DFT results

formula  method  remark  log₁₀ of the valence-band hole concentration in cm⁻³  log10(compensating charge concentration [cm^-3])  thermodynamic supersaturation [eV]
4H-SiC crystal grown in hydrogen (10^−1 bar, 1400 °C, anion share 0.9) with Al incorporated at 10^17.7 cm⁻³  VASP (PBEsol with hybrid band edges)  hydrogen from H2 or its compound with the anion, whichever gives it the lower chemical potential  15.69  13.21  -0.809